First-principles data

## tetragonal AlCu3 (I4/mmm)
DFT-PBEsol results
mass density: 7.56 g/cm3
energy relative to competing phases: 1 meV per atom
DOS(E_F): 0.32 per eV per atom

## KBaTiNbO6 (Pm)
DFT-r2SCAN results
mass density: 5.28 g/cm3
energy relative to competing phases: 3 meV per atom
E_coh per atom: 6.20 eV atom⁻¹

## monoclinic In11S16 (C2/m)
DFT-PBEsol results
mass density: 4.66 g/cm3
energy relative to competing phases: -3 meV per atom
DOS(E_F): 0.07 per eV per atom

## B4O3N2 (P21/m)
r²SCAN+rVV10 results
mass density: 2.41 g/cm3
energy relative to competing phases: 43 meV per atom
E_coh per atom: 6.83 eV atom⁻¹

## hexagonal WTi2B2C2 (P-6m2)
DFT-r2SCAN results
mass density: 8.12 g/cm3
E_coh per atom: 7.13 eV atom⁻¹
DOS(E_F): 0.538 per eV per atom

## trigonal Tc2HgO8 (P-3)
vdW-DF3-opt2 results
mass density: 4.52 g/cm3
energy relative to competing phases: -13 meV per atom

## cubic MnNb (Pm-3m)
DFT-r2SCAN results
mass density: 8.64 g/cm3
energy relative to competing phases: 49 meV per atom
E_coh per atom: 4.81 eV atom⁻¹
DOS(E_F): 0.30 per eV per atom

## Cr12O17 (C2)
r²SCAN+U results
mass density: 5.13 g/cm3
energy relative to competing phases: 60 meV per atom

## hexagonal Sn2PbRh3 (P-62m)
DFT-r2SCAN results
mass density: 10.47 g/cm3
E_coh per atom: 4.68 eV atom⁻¹
DOS(E_F): 0.257 per eV per atom

## monoclinic AlHgRbSe3 (P2_1/c)
DFT-r2SCAN results
mass density: 4.56 g/cm3
energy relative to competing phases: 33 meV per atom
E_coh per atom: 3.03 eV atom⁻¹

## cubic TiK2TeO6 (Fm-3m)
DFT-r2SCAN results
mass density: 4.87 g/cm3
energy relative to competing phases: 23 meV per atom
E_coh per atom: 4.66 eV atom⁻¹

## ilmenite-type MgSnO3 (R-3)
DFT-r2SCAN results
mass density: 5.62 g/cm3
energy relative to competing phases: 9 meV per atom
E_coh per atom: 5.01 eV atom⁻¹

## orthorhombic GaNiTa (Cmcm)
DFT-r2SCAN results
mass density: 12.42 g/cm3
energy relative to competing phases: 10 meV per atom
E_coh per atom: 5.54 eV atom⁻¹
DOS(E_F): 0.58 per eV per atom

## tetragonal InCoMg (P4_2/mmc)
DFT-r2SCAN results
mass density: 5.81 g/cm3
energy relative to competing phases: 98 meV per atom
E_coh per atom: 2.94 eV atom⁻¹
DOS(E_F): 0.08 per eV per atom

## monoclinic Ru4Ag3Te8SBr (P2_1)
r²SCAN+rVV10 results
mass density: 8.03 g/cm3
energy relative to competing phases: 57 meV per atom
E_coh per atom: 3.91 eV atom⁻¹

## Na2NiTiO4 (P2/c)
r²SCAN+U results
mass density: 4.30 g/cm3
energy relative to competing phases: -6 meV per atom
lab value: Na2NiTiO4 (NaFeO2 type, R-3m): density = 4.29 g/cm³ (X-ray density)

## eringaite (Sc2Ca3Si3O12)
DFT-r2SCAN results
mass density: 3.52 g/cm3
energy relative to competing phases: -41 meV per atom
E_coh per atom: 6.58 eV atom⁻¹

## trigonal Ba2OSe (P3_121)
r²SCAN+rVV10 results
mass density: 4.65 g/cm3
energy relative to competing phases: 117 meV per atom
E_coh per atom: 5.00 eV atom⁻¹

## LiBa3Ta2O5(BO3)2F (Amm2)
DFT-r2SCAN results
mass density: 6.10 g/cm3
energy relative to competing phases: 28 meV per atom
E_coh per atom: 6.54 eV atom⁻¹

## tetragonal Ni2LiP2 (I4/mmm)
DFT-r2SCAN results
mass density: 4.85 g/cm3
energy relative to competing phases: -10 meV per atom
E_coh per atom: 4.18 eV atom⁻¹
DOS(E_F): 0.48 per eV per atom

## cubic Ir3RuSc4 (Im-3m)
DFT-r2SCAN results
mass density: 10.82 g/cm3
energy relative to competing phases: 2 meV per atom
E_coh per atom: 6.49 eV atom⁻¹
DOS(E_F): 0.29 per eV per atom

## tetragonal LuSe2 (P4/nmm)
vdW-DF-cx results
mass density: 8.60 g/cm3
energy relative to competing phases: 17 meV per atom
DOS(E_F): 0.14 per eV per atom

## tetragonal N4H16NbW4O15 (P-4)
DFT-r2SCAN results
mass density: 6.18 g/cm3
energy relative to competing phases: 42 meV per atom
E_coh per atom: 4.79 eV atom⁻¹
DOS(E_F): 0.12 per eV per atom

## tetragonal InMg2AgTe4 (I-42m)
r²SCAN+rVV10 results
mass density: 4.86 g/cm3
energy relative to competing phases: 9 meV per atom
E_coh per atom: 3.10 eV atom⁻¹